We ran r²SCAN on cubic AlP and found that its volume per atom is 20.6 A^3/atom.